Simulation summary

Compound	System	Method	Mean B–host bond length with B in the top atomic layer [Å]	Mean length of the B atom's bonds to the host (in the third atomic layer (between the dimer rows)) [Å]	Mean length of the B atom's bonds to the host (in the third atomic layer (under a dimer row)) [Å]	Mean length of the B atom's bonds to the host (in the fourth atomic layer (between the dimer rows)) [Å]	Mean length of the B atom's bonds to the host (in the fourth atomic layer (under a dimer row)) [Å]	Mean distance from boron in the sixth atomic layer to its bonded host neighbours [Å]
unpassivated, adsorbate-free Ge(001) surface, 2×1	neutral B atom on Ge's site, surface cell area 1.28 nm²	r²SCAN+rVV10	2.05	2.16	2.12	2.16	2.12	2.14